DFT results

At the r2SCAN level, Sr3SnHf2O9 in P4/mmm, No. 123 (at 1.5 GPa) shows a calculated smallest direct gap of 4.247 eV.
According to TPSS, Ba2SrTi3O9 in Cm, No. 8 has a calculated smallest direct gap of 2.462 eV.